First-principles data

Q: What does DFT-HSE06 give for Ba3SiO5 (space group I4/mcm)?
A: The ΔH_f is -3.02 eV atom⁻¹.